Computed values

RuNbO4 in I41md, No. 109, (100) slab by DFT-r2SCAN => surface energy γ 1.1 J/m2
Na2PdS2 in Cmc21, (010) surface by DFT-r2SCAN => surface energy γ 0.6 J/m2
HfRuGe in P-62m, No. 189, (10-11) slab by DFT-r2SCAN => surface energy γ 2.2 J/m2
AgCd2InS4 in Pmn21, (100) surface by r2SCAN+rVV10 => surface energy γ 0.6 J/m2
uranium tetraaluminide (UAl4) in Imma, No. 74, (001) slab by DFT-r2SCAN => surface energy γ 1.4 J/m2
Cu3MgFe2O8 in R-3m, No. 166, (12-32) slab by r2SCAN+U+rVV10 => surface energy γ 1.6 J/m2
Ca6HfO8 in Fm-3m, (311) surface by DFT-r2SCAN => surface energy γ 1.4 J/m2
TmRuZn in Pnma, No. 62, (210) slab by DFT-r2SCAN => surface energy γ 1.4 J/m2
Ir2SnSb in Pmc21, No. 26, (120) slab by r2SCAN+rVV10 => surface energy γ 1.8 J/m2
kravtsovite (PdAg2S), (010) slab by RPBE => surface energy γ 0.3 J/m2
ScIr3B2 in P6/mmm, (11-20) surface by DFT-r2SCAN => surface energy γ 2.1 J/m2
HoMgCd in P-62m, No. 189, (11-20) slab by DFT-r2SCAN => surface energy γ 1.1 J/m2
Fe4Pt in I4/m, No. 87, (210) slab by DFT-r2SCAN => surface energy γ 2.4 J/m2
BiIn2Se4I in Pnma, No. 62, (102) slab by r2SCAN+rVV10 (remark: perhaps lowered by a distortion) => surface energy γ 0.3 J/m2
GdCrO3 in Pnma, (121) surface by DFT-r2SCAN => surface energy γ 1.6 J/m2
ZrTa11Si24 in C2, No. 5, (13-1) slab by DFT-r2SCAN => surface energy γ 2.3 J/m2